Calculated properties

Crystal; Symmetry; System; expt.; Functional; Remark; Result
Pt₇Sb; Fm3̄m, #225; -; -; the bands' velocities (r2SCAN, with PBEsol's spin-orbit correction); -; plasma energy in r2SCAN, with any correction for spin-orbit coupling 3.16 eV
Mg₂Cd₅In₅; C2/m, #12; -; -; r2SCAN; -; bulk modulus 49 GPa
RbIrS₂; R3̄m, #166; -; -; r2SCAN+rVV10; -; "binding energy of the indirect exciton with the ions' screening 0.0563 eV; binding energy of the lowest exciton with the ions' screening 0.0563 eV; radius of the lowest exciton with the ions' screening 13.6 Å; phonon energy under which nine tenths of the ions' screening lies 39 meV; share by which the ions weaken the binding of the lowest exciton, be it direct or indirect 22 %"
BiTiNbO₆; P1, #1; -; -; HSE06; -; volume 13.4 Å³/atom
In₃GaN₄; Cm, #8; -; -; G0W0 with spin-orbit coupling; -; computed band gap 0.88 eV
Cu₂AsS₄; I4̄2m, #121; -; -; r2SCAN+rVV10; -; "density 4.03 g/cm³; energy above competing phases 74 meV/atom; cohesive energy 3.57 eV/atom; states at Fermi level 0.80 per eV per atom"
LiNb2O5; P-1; no spin; -; r2SCAN; -; volume 11.3 Å³/atom
Sc₃Te₂Se₂; C2/m, #12; -; -; r2SCAN; -; bulk modulus 58 GPa
K4Pd(PO4)2; P-1; -; -; r2SCAN+rVV10; -; formation energy -2.23 eV/atom
CaLa₄Si₃O₁₃; P6₃, #173; -; CaLa4Si3O13 (P63/m): thermal conductivity = 1.9 W/(m K) (single crystal, along c); r2SCAN; -; "lattice thermal conductivity along a at 300 K by the Boltzmann equation in r2SCAN 1.80 W/(m K); lattice thermal conductivity along b at 300 K by the Boltzmann equation in r2SCAN 1.80 W/(m K); lattice thermal conductivity along c at 300 K by the Boltzmann equation in r2SCAN 2.03 W/(m K); free path beyond which half of the heat is carried at 300 K by the Boltzmann equation in r2SCAN 24.9 nm; mean lattice thermal conductivity with one isotope of each element at 300 K by the Boltzmann equation in r2SCAN 1.89 W/(m K); share of the heat-carrying phonons' scattering that is by four-phonon collisions at 300 K by the Boltzmann equation in r2SCAN 18.6 %"
Sc₃BiO; Pm3̄m, #221; -; -; r2SCAN+rVV10; the magnetic order is undecided; "largest atomic moment 0.31 μB; magnetisation 0.27 T; size of the spin polarisation at Fermi level 28 %; lead of parallel spins over the best other order 3 meV per magnetic atom"
AgGa₅S₈; P4̄2m, #111; -; -; HSE06; -; static dielectric constant 8.5